{"compound": "T-phase (P42/nmc) Hf0.5Zr0.5O2 (110) film with 6 layers of metal ions and vacuum on both sides", "system": "indexing cell: 3.6 × 3.6 × 5.2 Å, cation order: alternating Hf/Zr planes, H2O coverage: 4 per 26 Å² cell on each face", "method": "HSE06 on r²SCAN+rVV10 geometries", "remark": "not checked against measurements; some molecules are loosely bound and turn easily; sensitive to the arrangement of H; the k-mesh can miss a band edge", "electron affinity from the bulk CBM, averaged over both surfaces [eV]": 1.50}
{"compound": "free-standing (110) slab of polar orthorhombic (Pca21) HfO2 with 8 cation layers", "system": "unpassivated film, in-plane lattice biaxially strained by +1.5%, c is the polar axis", "method": "one-shot HSE06 on r²SCAN+rVV10 orbitals and geometries", "remark": "not checked against measurements; the k-mesh can miss a band edge", "electron affinity from the bulk CBM, averaged over both surfaces [eV]": 0.79}
{"compound": "a free-standing (001) film of 6 cation layers cut from tetragonal (P42/nmc) ZrO2", "system": "indexed on a 3.6 × 3.6 × 5.2 Å cell, with 1 × (O added as a peroxide) on each face per 26 Å² cell", "method": "HSE06 on r²SCAN+rVV10 geometries", "remark": "not checked against measurements; the k-mesh can miss a band edge", "electron affinity from the bulk CBM, averaged over both surfaces [eV]": 3.24}